DFT results

1. MnGa4Al (I4/mcm): r²SCAN calculated Eg 0.00 eV
2. Sc5Hf4N6 (R-3m): r²SCAN calculated Eg 0.00 eV